Simulation summary

orthorhombic ScNbO₄ (scandium niobium oxide) (No. 65), under +4.5% shear between [001] and [100] by DFT-PBEsol → electron effective mass m* 0.82 m_e
Na2BiSbTe4 (C2/m) by DFT-PBEsol → electron effective mass m* 0.13 m_e